Calculated properties

Crystal	Space group	System	Functional	Remark	Result
Ti2N	P42/mnm	rhodium at the nitrogen position, element-rich limits at μi = μi(pure element) or where a vacancy formation energy reaches zero, other compounds neglected	RPBE on r²SCAN geometries	not checked against measurements	solution energy (Ti-rich, Rh from bulk Rh) 2.45 eV; solution energy (N-rich, Rh from bulk Rh) 6.00 eV
β-Si3N4(0001) surface terminated with 6.0 NH2 and 6.0 NH per nm²	-	band of the C-H stretch of CH bonded to two C and Ru (5 modes per cell) at the reacting site after the step N-H* + RuCp2 → N-Ru(C5H5)* + CpH, 1.5 nm² supercell	rev-vdW-DF2	the product may have lower forms	mean length of the stretching bonds 1.090 Å
amorphous SiO2 with a surface OH density of 4.1 nm⁻²	-	band of the bend of OH bonded to Si (mixed with the Si-O stretch of OH bonded to Si; 2 modes per cell) at the reacting site before the step O-H* + O-HfI3* → (O)2HfI2* + HI (earlier: HfI4 binds at O-H and loses I as HI), 1.5 nm² supercell	rev-vdW-DF2	not checked against measurements; one small patch, and a learned potential made the glass	infrared intensity (per cell, field normal to the surface) 27 km/mol
bare bixbyite Sc2O3(111)	-	reaction Sc(CF3COO)3* + 3 H* (on O) → Sc vacancy holding 3 H + Sc(CF3COO)3(g) at a top Sc atom (originally bonded to 5 O), 1.67 nm² cell	ωB97M-V//r²SCAN+rVV10	not checked against measurements; a state may be metastable	desorption energy of the etch product 6.26 eV
RhAl	Pm-3m	He trapped at a vacancy of Rh, He next to 8 Al and 6 Rh, including the vacancy's formation, He taken from He gas, removed Rh referred to the pure element	r2SCAN	not checked against measurements	solution energy (without zero-point energy) 3.54 eV; solution energy (with zero-point energy) 3.63 eV
Al3GaP4	P-43m	silicon in an interstitial position, chemically ordered alloy, elemental reservoirs (Δμi = 0 for all species)	rev-vdW-DF2 with HSE06 band edges	a lower state may be missing; not checked against measurements	formation energy with Fermi level in mid gap 3.75 eV; most stable charge with Fermi level in mid gap 2 e
TiN	Fm-3m	(243) slab, N-ended (111) vicinal, unreconstructed, ground-state edge termination (PBEsol, chemical potentials halfway between the elemental limits), lowest-coordinated N with CN = 3, 1 N atom missing per step period relative to bulk plus terraces	LDA on rescaled PBEsol geometries	not checked against measurements	surface energy (chemical potentials midway between the pure elements' limits) 3.4 J/m2
fluorinated wurtzite ZnO(0001) with 5.6 bridging F per nm²	-	etch step *ZnF2 + HF(g) → *ZnF2-F + H (on 1 O), where F is shared with Zn and Zn (HF splitting its H-F bond), 1.08 nm² supercell	r²SCAN+rVV10	the polar slab has an unscreened field	zero-point correction to the adsorption energy before reaction 0.05 eV; zero-point correction to the reaction energy (from the separated reactants to the product) 0.10 eV